DFT results

r²SCAN run on wurtzite GaN [P63mc], Ge–Mg complex (Ge_{Ga}–Mg_{Ga}), charge 0, atom: Mg with 4 N at 2.02 to 2.07 Å, part of the defect finished: ground-state q_Bader(Mg) = 1.62 e